Computed values

AuCuSi (F-43m), (110) surface, 6.1 Å film | HSE06 | density of states within about 0.2 eV of the Fermi level: 0.310 states/eV per atom
(110) HfPd2Au surface (#123), film thickness 12.1 Å | HSE12s | calculated band gap: 0.00 eV
USiS (#129) | HSE06 | calculated band gap: 0.00 eV
BaY2S3 (#164) | PBEsol | lowest optical phonon at the zone centre (negative if imaginary): 91.03 cm⁻¹
Ti5In2 (#12), point defect Ga_In, 1 out of 8 | r²SCAN+D3(BJ)+SOC | density of states within about 0.4 eV of the Fermi level: 1.011 states/eV per atom
ordered In0.875Ga0.125Se0.75S0.25 (#156), point defect S_i^×, 48-atom supercell, elemental reference states | HSE06+D3(BJ) (remark: doubtful: it includes the strain energy of another functional's geometry) | formation energy: 0.63 eV
(100) Na3GaI4 surface (#139), film thickness 16.0 Å | r²SCAN | calculated band gap: 2.62 eV
Ca3MgAg2 (#123) | vdW-DF-cx (remark: doubtful: it includes the strain energy of another functional's geometry) | formation energy: -0.23 eV/atom
quadruple perovskite YCr4Cu3O12 | PBEsol+DMFT | largest lasting moment of a d shell in the paramagnet: 2.241 μB | largest instantaneous moment of a d shell: 2.602 μB
Ta8Mo (I4/mmm), neutral H interstitial, 27-atom cell, from the pure elements | r²SCAN | formation energy: -0.52 eV
CdZn2SeTe2 (C222) | HSE06 | calculated widest gap near the Fermi level: 0.755 eV | calculated gap between filled and empty levels: 0.755 eV
CoCl3, point defect V_Cl^× in a sheet, 32-atom supercell | PBEsol | calculated widest gap near the Fermi level: 0.449 eV | calculated gap between filled and empty levels: 0.203 eV
(100) CdHgOSe surface (#29), film thickness 13.4 Å | r²SCAN | mean distance to the nearest neighbour: 2.282 Å | distance between the film's outermost nuclei: 12.12 Å | shortest distance between two atoms: 2.093 Å
(110) Pb3Sn2S4Se surface (#107), film thickness 11.7 Å | HSE06 | calculated smallest direct gap: 1.111 eV
Ir8Co (#139), point defect V_Ir^× (next to 1 Co and 11 Ir), 27-atom supercell | PBEsol | density of states within about 0.4 eV of the Fermi level: 1.101 states/eV per atom | spin polarisation near the Fermi level: -1.36 % | net spin moment of the cell: 1.033 μB | largest spin moment on one atom: 0.936 μB
MnIrPt2 (P4/mmm), neutral Mn-on-Pt antisite, 32-atom cell | LDA | density of states within about 0.4 eV of the Fermi level: 0.924 states/eV per atom | spin polarisation near the Fermi level: 5.32 % | net spin moment of the cell: 2.606 μB | largest spin moment on one atom: 3.488 μB